Compound  System  Theory  Remark  Reaction energy for infinitely separated reactants and products [eV]
Si dangling bond (backed by two Si and one O) near the interface of SiO2 on Si(001) under 1.5% biaxial compression  0.7 Å into the Si from interface 2, total charge 0, reaction: Si• + H2 → Si-H + H  RPBE  one path at one site in one model; the same calculation in HSE06 missed its lab check  1.48
•Si≡C3 defect near the interface of SiO$_{2}$ on polar-face 4H-SiC in model 3  0.6 Å into the 4H-SiC from interface 1, the Si face, (0001), of 4H-SiC against SiO2, total charge 0, reaction: Si• + HCl → Si-Cl + H  r2SCAN+rVV10  one path at one site in one model; not checked against measurements  -0.20
a Ga dangling bond (backed by two As and one O) near the interface of Al2O3 on cation-terminated In0.5Ga0.5As(001)  0.5 Å into the In0.5Ga0.5As from interface 1, the upper cation-terminated (001) face of In0.5Ga0.5As against Al2O3, total charge 0, reaction: Ga• + HF → Ga-F + H  r2SCAN+rVV10  one path at one site in one model; an end point may not be fully relaxed; not checked against measurements  0.51
dangling bond of O3≡Si• type near the SiO$_{2}$/Si$_{0.75}$Ge$_{0.25}$(001) interface (Si$_{0.75}$Ge$_{0.25}$ strained to Si)  3.6 Å into the amorphous SiO2 from interface 2, total charge 0, reaction: Si• + HF → Si-F + H  HSE06  one path at one site in one model; not checked against measurements  -1.00
near-interface Ga dangling bond with three N back-bonds at SiO$_{2}$ on both polar faces of GaN  0.7 Å into the GaN from interface 1, the Ga face, (0001), of GaN against SiO2, total charge 0, reaction: Ga-H + HF → Ga-F + H2  HISS  one path at one site in one model; an end point may not be fully relaxed; not checked against measurements  -0.62
Si3≡Si• dangling bond near the HfO$_{2}$/Si(001) interface  0.6 Å into the Si from interface 1, the upper (001) face of Si against HfO2, total charge 0, reaction: Si• + HCl → Si-Cl + H  HISS  one path at one site in one model; the bonds that change differ from those named; not checked against measurements  1.41
a Ga dangling bond (backed by two Sb and one O) near the interface of Al2O3 on Ga-terminated GaSb(001)  0.2 Å into the GaSb from interface 1, the upper cation-terminated (001) face of GaSb against Al2O3, total charge 0, reaction: Ga• + H2 → Ga-H + H  HISS  one path at one site in one model; not checked against measurements  1.49
near-interface Ga dangling bond with three N back-bonds at Si$_{3}$N$_{4}$ on both polar faces of Al$_{0.25}$Ga$_{0.75}$N  0.6 Å into the Al0.25Ga0.75N from interface 1, the metal face, (0001), of Al0.25Ga0.75N against Si3N4, total charge 0, reaction: Ga• + HF → Ga-F + H  RPBE  one path at one site in one model; a carrier stays in the bands, so the reacting atoms have another charge; not checked against measurements  0.26
near-interface trivalent silicon (two Si back bonds, one O back bond), Al$_{2}$O$_{3}$/SiO$_{2}$ bilayer on Si(001)  0.5 Å into the Si from interface 1, the upper (001) face of Si against SiO2, total charge 0, reaction: Si• + H2 → Si-H + H  LC-ωPBE  one path at one site in one model; the same calculation in HSE06 missed its lab check  0.79
SiO$_{2}$ on Si$_{0.5}$Ge$_{0.5}$(001) strained to the silicon lattice  Si dangling bond (backed by two Si and one Ge, a centre of the Pb family) near the interface, 0.9 Å into the Si0.5Ge0.5 from interface 1, total charge 0, reaction: Si• + HCl → Si-Cl + H  r²SCAN  one path at one site in one model; not checked against measurements  0.65
Si(001)/Si$_{4}$O$_{5}$N$_{2}$ system  Si dangling bond (backed by three Si, a model of the Pb1 centre) near the interface, 1.0 Å into the Si from interface 2, total charge 0, reaction: Si• + H2 → Si-H + H  r2SCAN+rVV10  one path at one site in one model; the same calculation in HSE06 missed its lab check  1.29
near-interface Si dangling bond (back bonds: 2 Si, 1 O) in Al$_{2}$O$_{3}$ on Si(001)  0.6 Å into the Si from interface 1, the upper (001) face of Si against Al2O3, total charge 0, reaction: Si• + HCl → Si-Cl + H  r2SCAN+rVV10  one path at one site in one model; not checked against measurements  0.76
Ge3≡Ge• dangling bond near the GeO$_{2}$/Ge(110) interface  0.8 Å into the Ge from interface 2, total charge 0, reaction: Ge• + H2 → Ge-H + H  LC-ωPBE  one path at one site in one model; not checked against measurements  1.21